Calculated properties

[DFT-PBE] VFe2PtSb8 (P2/m): lattice constant a = 5.878 Å, lattice constant b = 3.362 Å, lattice constant c = 13.41 Å, β of the conventional cell = 90.10 °
[DFT-PBE] Pd2Ge (P6_3/mmc, no. 194): lattice constant a = 4.320 Å, lattice constant c = 5.694 Å, density = 10.30 g/cm³, mean distance to the nearest neighbour = 2.612 Å, shortest distance from Pd to its first shell of neighbours = 2.494 Å, longest distance from Pd to its first shell of neighbours = 2.872 Å; vs experimental value: Pd2Ge (Fe2P type, P-62m): density 10.69 g/cm³ (X-ray density)
[DFT-PBEsol] Cu2CoSnS4 (Fmm2), +2% uniaxial strain along [001]: lattice constant a = 7.483 Å, lattice constant b = 7.509 Å, lattice constant c = 10.70 Å, density = 4.784 g/cm³, mean distance to the nearest neighbour = 2.260 Å, shortest distance from Co to its first shell of neighbours = 2.214 Å; vs experimental value: unstrained Cu2CoSnS4 (tetragonal, I-42m): density 4.56 g/cm³ (calculated from lattice parameters, X-ray)
[DFT-PBEsol] Mg3CdF8 (Pmmm): lattice constant a = 3.150 Å, lattice constant b = 6.784 Å, lattice constant c = 6.810 Å, density = 3.849 g/cm³, mean distance to the nearest neighbour = 2.011 Å
[DFT-PBEsol] GeSi3 (R3m, no. 160), at 3 GPa: lattice constant a = 3.847 Å, lattice constant c = 18.83 Å, density = 3.237 g/cm³, mean distance to the nearest neighbour = 2.342 Å, shortest distance from Si to its first shell of neighbours = 2.328 Å, longest distance from Si to its first shell of neighbours = 2.383 Å
[DFT-r2SCAN] Sn3Si3C2Ge4 (Pmm2): lattice constant a = 3.794 Å, lattice constant b = 3.877 Å, lattice constant c = 16.35 Å, density = 5.212 g/cm³, mean distance to the nearest neighbour = 2.307 Å, shortest distance from Ge to its first shell of neighbours = 2.364 Å
[PBE+D3(BJ)] SnZnO2 (P4mm, no. 99), at 6 GPa: lattice constant a = 3.834 Å, lattice constant c = 3.887 Å, density = 6.281 g/cm³, mean distance to the nearest neighbour = 2.058 Å, shortest distance from O to its first shell of neighbours = 2.006 Å, longest distance from O to its first shell of neighbours = 2.213 Å
[DFT-PBE] ScMn2Co5B2 (P4/mbm, no. 127): lattice constant a = 8.598 Å, lattice constant c = 2.936 Å
[DFT-PBEsol] In4Al2As3Sb3 (P3m1, no. 156): lattice constant a = 4.376 Å, lattice constant c = 21.41 Å, density = 5.159 g/cm³, mean distance to the nearest neighbour = 2.630 Å
[PBE+D3(BJ)] W4S3Se5 (P3m1), P3m1 order with 30% unlike pairs: lattice constant a = 3.231 Å, lattice constant c = 25.06 Å, density = 8.985 g/cm³, mean distance to the nearest neighbour = 2.473 Å
[DFT-PBE] Si2Bi2O (I4/mmm, no. 139), at 2 GPa: lattice constant a = 5.295 Å, lattice constant c = 10.42 Å, density = 5.571 g/cm³, mean distance to the nearest neighbour = 2.110 Å, shortest distance from O to its first shell of neighbours = 1.637 Å, longest distance from O to its first shell of neighbours = 1.637 Å
[DFT-PBEsol] AuSbSSe (Amm2, no. 38), at 2 GPa: lattice constant a = 3.790 Å, lattice constant b = 3.769 Å, lattice constant c = 11.57 Å, density = 8.633 g/cm³, mean distance to the nearest neighbour = 2.620 Å, shortest distance from Au to its first shell of neighbours = 2.488 Å